Calculated properties

InMnF$_{3}$ (C2/m, #12) was studied in DFT-PBEsol (remark: not the ground state; doubtful: it relaxed to a cell whose proportions differ from the given one's by over 8%), where its average electron effective mass equals 0.53 m₀.

Ca4N2ClI (R-3m) was studied in r²SCAN+SOC, where its average electron effective mass equals 0.59 m₀.

ZnCd$_{3}$SSe$_{2}$Te (Amm2, #38) was studied in TASK, where its average electron effective mass equals 0.17 m₀.

Within rVV10, InAlSe$_{3}$ (R3m, #160) is found to have an average electron effective mass of 0.11 m₀.

BaCa2MgSnSiO8 (P3) was studied in DFT-PBEsol, where its average electron effective mass equals 0.50 m₀.

SrPbScBiO$_{6}$ (R3, #146) was studied in hybrid DFT (HSE06), where its average electron effective mass equals 0.62 m₀.

CaY$_{2}$O$_{4}$ (Cmcm, #63) was studied in DFT-PBEsol, where its average electron effective mass equals 0.81 m₀.

Within rVV10, a freestanding sheet of Sn$_{3}$GeSSe$_{7}$ (Cm, #8) (1L) (remark: doubtful) is found to have an average electron effective mass of 0.37 m₀.

Within DFT (LDA), PbGe$_{3}$STe$_{2}$Se (Cm, #8) is found to have an average electron effective mass of 0.22 m₀.

K$_{4}$Ca$_{4}$AsP$_{3}$ (I4mm, #107) was studied in DFT (r2SCAN), where its average electron effective mass equals 0.31 m₀.

Cd$_{2}$Mg$_{5}$ZnTe$_{8}$ (Amm2, #38) was studied in hybrid DFT (HSE06), where its average electron effective mass equals 0.16 m₀.

Mg4SeSTe2 (I-4) was studied in DFT (LDA), where its average electron effective mass equals 0.19 m₀.

CdHg$_{4}$S$_{2}$Se$_{3}$ (I$\bar{4}$m2, #119) was studied in TASK (remark: doubtful: the gap is so narrow that the bands may be inverted), where its average electron effective mass equals 0.03 m₀.

A freestanding sheet of SnPt$_{2}$Se$_{6}$ (P$\bar{3}$1m, #162) (1L) was studied in DFT (LDA), where its average electron effective mass equals 0.47 m₀.

A sheet of TeAsCl (P63mc) (1 layer) was studied in r²SCAN+D3(BJ), where its average electron effective mass equals 0.17 m₀.

Sc$_{3}$Ag$_{3}$Te$_{2}$Se$_{4}$ (C2/m, #12) was studied in DFT (r2SCAN) (remark: doubtful), where its average electron effective mass equals 0.64 m₀.

Within SCAN+rVV10, Pb$_{8}$Mg$_{2}$TeS$_{5}$Se$_{4}$ (Amm2, #38) is found to have an average electron effective mass of 0.33 m₀.

Within HSE06+D3(BJ), W4MoS6Te4 (Cm) is found to have an average electron effective mass of 0.75 m₀.

Within rev-vdW-DF2, a sheet of Sn3S4Se2 (C2/m) (2 layers) (remark: doubtful) is found to have an average electron effective mass of 0.35 m₀.

SrPb2Te3 (Immm) was studied in mTASK (remark: doubtful), where its average electron effective mass equals 0.17 m₀.

Within TASK, Cs$_{2}$N$_{3}$Br (P4/mbm, #127) is found to have an average electron effective mass of 1.06 m₀.

Within TASK, In$_{2}$Al$_{3}$GaAs$_{4}$Sb$_{2}$ (P1, #1) is found to have an average electron effective mass of 0.11 m₀.

A freestanding sheet of C$_{2}$N$_{2}$H$_{5}$Cl (Cmc2$_{1}$, #36) (1L) was studied in rSCAN, where its average electron effective mass equals 3.45 m₀.

Within PBEsol+SOC, AlGeP (P3m1, #156) is found to have an average electron effective mass of 0.34 m₀.

Within MVS, a freestanding sheet of Hf$_{3}$TiS$_{4}$Se$_{4}$ (Cm, #8) (2-layer-thick film) is found to have an average electron effective mass of 0.56 m₀.

LiAgHgBr$_{4}$ (I$\bar{4}$, #82) was studied in r²SCAN+SOC, where its average electron effective mass equals 0.36 m₀.

Within mBJ, Mg2GeO4 (Fd-3m) is found to have an average electron effective mass of 0.43 m₀.

Rb$_{2}$CuAuBr$_{6}$ (I4/mmm, #139) was studied in DFT (LDA), where its average electron effective mass equals 0.44 m₀.

Sb$_{3}$AsS$_{6}$ (P2$_{1}$/m, #11) was studied in rVV10 (remark: doubtful: the gap is so narrow that the bands may be inverted), where its average electron effective mass equals 0.30 m₀.

Within hybrid DFT (HSE06), In$_{6}$NP$_{4}$As (R3, #146) is found to have an average electron effective mass of 0.05 m₀.

Within r²SCAN+D3(BJ), a freestanding sheet of Sc$_{2}$Bi$_{2}$Sb$_{2}$Te$_{9}$ (Cm, #8) (1L) is found to have an average electron effective mass of 0.74 m₀.

Within DFT (r2SCAN), CsRb3TeSSe4 (No. 8) is found to have an average electron effective mass of 0.55 m₀.